r2SCAN on HSE06 geometries predicts that Rh incorporated on the Zr sublattice in baddeleyite (O2Zr) (charge -2, spin 1/2, about C1 symmetry, nucleus: Zr with 7 O at 1.98 to 2.27 Å, 3.26 Å from the atom with the most spin) (remark: hardly checked against measurements for such a metal; this charge is never the stable one; the isotropic part is numerically unsure by about 3 MHz; the isotropic part lacks core polarization; in a test radical the isotropic part was over 25% off the all-electron value) has a ⁹¹Zr Fermi contact term A_iso of 2.43 MHz.